DFT results

gas-phase reaction Ge(NEtMe)2 → GeH(NEtMe) + MeN=CHMe by r2SCAN-D4//PBE0-D3(BJ) (remark: not checked against measurements) -> reaction enthalpy ΔHr at T = 298 K 123.5 kJ mol⁻¹
Cu substituting for Al at the Σ9 (221)[1-10] symmetric tilt grain boundary in CsCl-type RuAl, one solute atom per 0.80 nm² by r2SCAN (remark: not checked against measurements) -> segregation energy at the most stable site, relative to a substitutional site in bulk RuAl (negative = favorable segregation) -0.37 eV
diamond cubic Si (space group Fd-3m, #227), Bi_{Si} defect, lowest-energy configuration for each charge state by r2SCAN -> isotropic elastic dipole in charge state +1 with the Fermi level at the VBM (positive for lattice expansion) 9.6 eV
amorphous In-Ga-Zn-O (In:Ga:Zn = 4:2:3), mean spectrum of 8 random O atoms, undefected host, quenched structure no. 1, broadening width 1 eV, energies corrected to reproduce the experimental peak in ZnO by r2SCAN with half a core hole (remark: such values missed their lab check; a learned potential made the glass) -> oxygen K-edge XAS onset (0.25 Mb cross-section threshold) 531.58 eV, centre of gravity of the oxygen K-edge X-ray absorption spectrum over 528–548 eV 538.75 eV, O K-edge XANES peak energy (peak 1 of 2) 533.9 eV, absorption peak position E_peak at the O K edge (peak 2 of 2) 538.5 eV
elementary step C2H4* + O* → CH2CH* + OH* on Ru(0001) by harmonic transition-state theory on rev-vdW-DF2 (remark: this method missed its lab check on barriers) -> log10(kf/s⁻¹) at 200 °C, per site at unit coverages -0.7, log10(kf/s⁻¹) at 300 °C, per site at unit coverages 1.8, log10(kf/s⁻¹) at 400 °C, per site at unit coverages 3.5, log10 of the reverse rate coefficient in s⁻¹ per surface site at 300 °C, for unit coverages of the reacting species 4.8
CoSi2 (space group Fm-3m, #225), freestanding 1.84 nm (111) film, atomic layers: 18, termination: Si on Co (both surfaces), as-cut outer layer spacing: 0.77 Å, adsorbate: H (ordered, top surface), coverage: 8.2 atoms/nm², temperature: 300 K, current direction: [10-1] by r2SCAN (remark: not checked against measurements) -> ballistic Landauer conductance per width 16.4 G₀/nm, Sharvin conductance per unit area 0.690 ×10¹⁵ S/m², ballistic conductance per unit area relative to bulk 0.863, conductivity normalised by its bulk value at the same constant τ 0.675, ballistic conductance normalized to the clean-film value in the same crystallographic direction 0.843
unsupported (011) nanosheet comprising 8 cationic layers of orthorhombic Pca21-HfO2, c as the polar axis, uptake of 1 NH3 per surface in a 37 Å² cell by r2SCAN+rVV10 (remark: not checked against measurements; it may have no barrier to the lower form; sensitive to the arrangement of H; only metastable; the k-mesh can miss a band edge) -> electron affinity χ of the positively poled surface, referenced to the bulk conduction band minimum 0.45 eV, electron affinity E_vac − EC (bulk EC, surface with negative bound polarization charge) 2.86 eV
Mg-doped, O-deficient anatase TiO2 (1 Mg_Ti + 1 V_O in 8 f.u.), most stable of the configurations tested, unstressed, monoclinic Cm by r2SCAN+rVV10 (remark: not checked against measurements; the anatase cell is probably only metastable) -> smallest unit cell dimension 3.725 Å, intermediate lattice parameter 3.865 Å, largest of the lattice constants a, b and c 9.839 Å, Vf.u. 35.39 Å³, largest deviation of an atom from its ideal position 1.04 Å
water attack on cluster-modeled SiO2 (SiF3-OSiH3) with Si-O bond rupture in aqueous solution, pure water, 3 explicit water molecules added, via the associative pathway by ωB97M-V/SMD//B3LYP-D4 (remark: this method missed its lab check) -> electronic energy change on forming the reactant complex from the isolated reactants -24.7 kJ mol⁻¹, electronic energy of the Si–O bond-forming first transition state with respect to the separated reactants -22.3 kJ mol⁻¹, electronic energy ΔE of the first intermediate (an adduct) with the separated reactants as zero -39.5 kJ mol⁻¹, electronic energy of the hydrogen-transfer transition state (TS2) referenced to the infinitely separated reactants -35.7 kJ mol⁻¹, INT2 (adduct) electronic energy relative to infinitely separated reactants -46.3 kJ mol⁻¹, ΔEel(TS3, Si–O cleavage + H transfer) vs. separated reactants -12.1 kJ mol⁻¹
an extra Cu atom in amorphous SiO2 with one OH group to six Si, charge 0, mean over cells by r2SCAN+rVV10 on r2SCAN geometries (remark: not checked against measurements; the glass is a bond-switching model; a lower path may be missing) -> diffusion barrier for 10 Å of travel starting at the global-minimum site 1.69 eV
gas-phase dissociation Mo(allyl)2⁺ → Mo(allyl) + allyl⁺ by ωB97M-V//ωB97X-D3(BJ) (remark: not checked against measurements) -> energy change on dissociation at 0 K 5.00 eV
hydroxylated α-Al2O3(0001) at 15.3 bridging OH per 100 Å² after adsorbing 4.4 HCl per 100 Å², reaction HCl(g) → HCl(surface, split or whole), cell area 1.37 nm² by r2SCAN+rVV10 (remark: not checked against measurements) -> coverage-averaged reaction energy, 0 → this coverage -0.72 eV, avg. reaction energy, initial coverage 2.9 nm⁻², final coverage as stated -0.57 eV
the gas-phase reaction TiI4 + SiH4 → TiHI3 + SiH3I by ωB97M-V//PBE0-D3(BJ) (remark: not checked against measurements) -> enthalpy of activation, ΔH‡, at T = 298 K for a single step, with separated reactants as the zero of enthalpy 108.3 kJ mol⁻¹, single-step Gibbs energy of the transition state relative to separated reactants at 298 K and 1 bar 149 kJ mol⁻¹, single-step Gibbs energy of the transition state relative to separated reactants at 500 K and 1 bar 178 kJ mol⁻¹, single-step Gibbs energy of the transition state relative to separated reactants at 700 K and 1 bar 206 kJ mol⁻¹
reaction Ti(CH3)CpCl2* + H* → TiCpCl2* + CH4* on Al-terminated Al3Ti(110) by optB88-vdW//rev-vdW-DF2 (remark: the same calculation in rev-vdW-DF2 missed its lab check; the barrier may be far too high, as the path may not begin at the reactant's lowest pose) -> ΔE‡ from the separately adsorbed reactants 0.94 eV
OSG (SiCOH) with two methyl groups per three Si atoms (modeled as Si27C18O45H54), reaction Si-CH3 + H2 → Si-H + CH4 of one molecule with one Si-CH3 bond, for one representative 1.83 Å Si–C bond, attacked Si coordinated by 3 O and 1 C, leaving C by 3 H and 1 Si, at 109°, 111° and 112° to the breaking bond by r2SCAN+rVV10 (remark: the glass is a bond-switching model) -> ΔE_ZPE (free gas + empty glass → pre-reactive complex) 0.05 eV, zero-point vibrational energy correction to ΔE_rxn (from the separated molecule and glass, by-product taken out to the gas phase) 0.18 eV
PF3 adlayer on Si-terminated Mo5Si3(110), A = 1.01 nm² by rev-vdW-DF2 (remark: at best metastable in rev-vdW-DF2) -> work function of the adsorbate-covered surface at 5.0 per nm² 5.51 eV, layer-averaged Bader charge of the adsorbates at a surface density of 5.0 nm⁻² -0.22 e